[r2SCAN+rVV10] hexagonal germanium(II) sulfide(10-11) surface in P63mc, No. 186 (remark: perhaps lowered by a distortion): surface energy = 0.3 J/m²
[hybrid DFT (HSE06)] tetragonal Ca5Mg4(AsO4)6 in I4122, No. 98: theoretical least direct gap = 5.25 eV
[DFT (r2SCAN)] tetragonal TaMn2Al5 in I4/mmm, No. 139: volume = 15 Å³ per atom
[DFT (r2SCAN)] Ca2Zr3O8 in C2/m: bulk modulus = 122 GPa
[DFT (r2SCAN)] MgGa2SnN4 in P-421c: bulk modulus = 158 GPa
[HSE06+D3] orthorhombic Ba2GaAs2F in Ibam, No. 72: magnetic moment = 0.0 μB per atom
[DFT (r2SCAN)] tetragonal HfZrPd(001) surface in P4/nmm, No. 129, slab: large: adsorption energy of H by r2SCAN = -0.28 eV
[DD-r2SCANH with spin-orbit coupling] aluminate sodalite Sr4Al6WO16 in I-43m, No. 217: excess of the least direct gap over the band gap by DD-r2SCANH = 0.00 eV
[DFT (r2SCAN)] SrUO4 in Cmmm: density = 6.59 g/cm³, energy above competing phases = 92 meV/atom, cohesive energy = 6.46 eV/atom
[DFT (r2SCAN)] monoclinic Ho2Te4O11 in C2/c, No. 15: shear modulus = 43 GPa, Young's modulus = 106 GPa
[DD-r2SCANH with spin-orbit coupling] rhombohedral Zn3Ge5Re4O6N10 in R3m, No. 160: theoretical band gap = 2.5 eV
[r2SCAN+rVV10] orthorhombic Cd14SnSe16 in Cmm2, No. 35, Cu in an interstitial position (remark: may include the filling of a band): binding energy of one added Cu atom = 0.04 eV
[DFT (r2SCAN)] hexagonal HoIrSb in P-62m, No. 189: formation energy = -1.0 eV per atom
[DFT (r2SCAN)] trigonal Sc3CSe2(01-12) surface in P-3m1, No. 164: adsorption energy of whole NH3 in r2SCAN = -0.99 eV
[DFT (r2SCAN)] Sr2CrGeO6 in Fm-3m: magnetic moment = 0.2 μB per atom
[r2SCAN+rVV10] tetragonal BaSrCuGaO3Se in P4/nmm, No. 129: magnetic moment = 0.0 μB per atom
[DFT (r2SCAN)] orthorhombic TlLuZnS3 in Cmcm, No. 63: density = 6.25 g/cm³, energy above competing phases = 45 meV/atom, cohesive energy = 4.20 eV/atom
[r2SCAN+rVV10] NaNb8In in P4mm: elongation of the equilibrium shape = 1, flatness of the equilibrium shape = 5.46, share of the equilibrium shape on its main form of face = 75 %, mean surface energy of the equilibrium shape = 0.76 J/m², formation energy of a 5 nm particle = 0.176 eV per atom, sphericity of the equilibrium shape = 0.58
[DFT (r2SCAN)] BeGeB2N4 in I-4, (100) surface: surface energy = 3.7 J/m²
[DFT (r2SCAN)] monoclinic KSc8Zr12C16S2Cl6 in C2/m, No. 12: formation energy = -1.3 eV per atom
[hybrid DFT (HSE06)] NaLiGd2Si4N8 in Pca21 (remark: the magnetic order is undecided): largest atomic moment = 6.92 μB, magnetisation = 0.00 T, lead of parallel spins over the best other order = 0.0 meV per magnetic atom
[DFT (r2SCAN)] monoclinic NaLaNi4In4(100) surface in P2/m, No. 10: adsorption energy of whole CO in r2SCAN = -1.14 eV
[B3LYP] rhombohedral Ca15Sn16RuO48 in R3, No. 146 (remark: the magnetic order is undecided): largest atomic moment = 1.24 μB, magnetisation = 0.02 T
[DFT (r2SCAN)] rhombohedral Ti8C3N4 in R-3m, No. 166: magnetic moment = 0.0 μB per atom